Simulation summary

At the r²SCAN level, Cl at the Al site of the metastable Σ5 (310)[001] symmetric tilt boundary in θ-phase CuAl2 (Al-site substitution, d = 0.8 Å from the GB plane, GB area per solute 0.91 nm²) (remark: not checked against measurements; a lower structure may exist; the solute relaxes over 1 Å off that site) shows a segregation energy from a substitutional site in bulk CuAl2 (negative if bound) of -0.65 eV.